Formula; System; Theory; av. In–I bond distance [Å]; Mean bond length ⟨In–Ow⟩ [Å]; Total number of HBs donated to the outer solvating waters; H-bond count with outer waters (solute as acceptor)
aqueous [InI(H2O)5]²⁺; octahedral, singlet; B3LYP-D4/C-PCM with 12 explicit outer waters; 2.783; 2.235; 10; 2